DFT results

1. cubic aluminium in #225, Zn_Al at the (111) CTB: r²SCAN (VASP) (remark: this method missed its lab check; no larger than its uncertainty) change in the fault energy per 1% of sites (estimated for a dilute random solution) 0.2 mJ/m²
2. cubic elemental ruthenium in #225, Nb_Ru at the (111) CTB: r²SCAN (remark: this method missed its lab check) change in the fault energy per 1% of sites (estimated for a dilute random solution) -7.0 mJ/m²